Y3Mg (space group P63/mmc)
functional: DFT (r2SCAN)
remark: the magnetic order is undecided
highest magnetic moment on any atom: 0.24 Bohr magnetons
spin polarization ratio at the Fermi energy (absolute value): 0.00 %

CuFeO$_3$ (space group R$\bar{3}$, rhombohedral)
functional: r²SCAN+U+rVV10
highest magnetic moment on any atom: 3.82 Bohr magnetons
saturation magnetic polarisation J$_s$: 0.72 T
ferromagnetic stabilization energy relative to the lowest competing magnetic order: -260 meV per magnetic atom